DFT results

Sr₉Ge₅ [#176], (0001) surface plane by DFT-r2SCAN (remark: on (0001), C next to Sr, H to Ge and Sr) -> barrier to splitting adsorbed CH4 in r2SCAN 0.98 eV, barrier to splitting gaseous CH4 in r2SCAN 0.852 eV, transition-state energy for splitting CH4 in r2SCAN 0.85 eV
NaCu₉Si₃ [#12], (001) surface plane by DFT-r2SCAN (remark: on the Cu side of (001), next to Cu) -> barrier to splitting adsorbed CH4 in r2SCAN 1.28 eV, barrier to splitting gaseous CH4 in r2SCAN 1.161 eV, energy of CH4's fragments side by side in r2SCAN 0.48 eV, transition-state energy for splitting CH4 in r2SCAN 1.16 eV
D023 hafnium trialuminide, (114) surface plane by DFT-r2SCAN (remark: on (114), next to Hf) -> barrier to splitting adsorbed CH4 in r2SCAN 1.01 eV, barrier to splitting gaseous CH4 in r2SCAN 0.836 eV, transition-state energy for splitting CH4 in r2SCAN 0.84 eV
CrB-type tantalum monoboride, (111) surface plane by DFT-r2SCAN (remark: on (111), C next to Ta, H to B and Ta) -> barrier to splitting adsorbed CH4 in r2SCAN 0.79 eV, barrier to splitting gaseous CH4 in r2SCAN 0.509 eV, energy of CH4's fragments side by side in r2SCAN -0.07 eV, transition-state energy for splitting CH4 in r2SCAN 0.51 eV
Cu2Ga2Te3S [C2], (101) surface by DFT-r2SCAN (remark: on (101), C next to Ga, H to Ga and S) -> barrier to splitting adsorbed CH4 in r2SCAN 1.91 eV, barrier to splitting gaseous CH4 in r2SCAN 1.826 eV, transition-state energy for splitting CH4 in r2SCAN 1.83 eV
Zr4Zn2O [C2/m], (31-1) surface by DFT-r2SCAN (remark: on (31−1), next to Zr) -> barrier to splitting adsorbed CH4 in r2SCAN 0.57 eV, barrier to splitting gaseous CH4 in r2SCAN 0.342 eV, energy of CH4's fragments side by side in r2SCAN -1.49 eV, transition-state energy for splitting CH4 in r2SCAN 0.34 eV
Sc₂CoCuSn₂ [#156], (101̄2) surface plane by DFT-r2SCAN (remark: on the Co side of (10−12), C next to Co and Sc, H to Co) -> barrier to splitting adsorbed CH4 in r2SCAN 0.84 eV, barrier to splitting gaseous CH4 in r2SCAN 0.606 eV, transition-state energy for splitting CH4 in r2SCAN 0.61 eV
ScFeAl [Amm2], (100) surface by DFT-r2SCAN (remark: on the Sc side of (100), next to Sc) -> barrier to splitting adsorbed CH4 in r2SCAN 1.19 eV, barrier to splitting gaseous CH4 in r2SCAN 1.039 eV, transition-state energy for splitting CH4 in r2SCAN 1.04 eV
Ti₆Pb₂O [#164], (0001) surface plane by DFT-r2SCAN (remark: on (0001), next to Ti) -> barrier to splitting adsorbed CH4 in r2SCAN 0.50 eV, barrier to splitting gaseous CH4 in r2SCAN 0.437 eV, energy of CH4's fragments side by side in r2SCAN -1.95 eV, transition-state energy for splitting CH4 in r2SCAN 0.44 eV
MgTiPt₂ [#123], (102) surface plane by DFT-r2SCAN (remark: on (102), C next to Ti, H to Pt and Ti) -> barrier to splitting adsorbed CH4 in r2SCAN 0.61 eV, barrier to splitting gaseous CH4 in r2SCAN 0.368 eV, transition-state energy for splitting CH4 in r2SCAN 0.37 eV
Y₁₂Ni₆Te [#204], (110) surface plane by DFT-r2SCAN (remark: on (110), C next to Y, H to Ni and Y) -> barrier to splitting adsorbed CH4 in r2SCAN 0.76 eV, barrier to splitting gaseous CH4 in r2SCAN 0.568 eV, energy of CH4's fragments side by side in r2SCAN -1.33 eV, transition-state energy for splitting CH4 in r2SCAN 0.57 eV
Hf₂Al₄C₅ [#166], (0001) surface plane by DFT-r2SCAN (remark: on (0001), C next to Al, H to Al and C) -> barrier to splitting adsorbed CH4 in r2SCAN 1.38 eV, barrier to splitting gaseous CH4 in r2SCAN 1.318 eV, transition-state energy for splitting CH4 in r2SCAN 1.32 eV
Y5Te7 [C2/m], (001) surface by DFT-r2SCAN (remark: on the first side of (001), next to Y) -> barrier to splitting adsorbed CH4 in r2SCAN 1.85 eV, barrier to splitting gaseous CH4 in r2SCAN 1.593 eV, transition-state energy for splitting CH4 in r2SCAN 1.59 eV
B2 zirconium cobalt [#221], (110) surface plane by DFT-r2SCAN (remark: on (110), C next to Zr, H to Co and Zr) -> barrier to splitting adsorbed CH4 in r2SCAN 0.68 eV, barrier to splitting gaseous CH4 in r2SCAN 0.528 eV, transition-state energy for splitting CH4 in r2SCAN 0.53 eV
K₂CoO₂ [#14], (101̄) surface plane by DFT-r2SCAN (remark: on (10−1), C next to Co, H to Co and O) -> barrier to splitting adsorbed CH4 in r2SCAN 1.44 eV, barrier to splitting gaseous CH4 in r2SCAN 1.309 eV, transition-state energy for splitting CH4 in r2SCAN 1.31 eV
Sm₂CoGa₈ [#123], (001) surface plane by DFT-r2SCAN (remark: on the SmGa side of (001), C next to Sm, H to Ga and Sm) -> barrier to splitting adsorbed CH4 in r2SCAN 1.72 eV, barrier to splitting gaseous CH4 in r2SCAN 1.572 eV, energy of CH4's fragments side by side in r2SCAN 0.79 eV, transition-state energy for splitting CH4 in r2SCAN 1.57 eV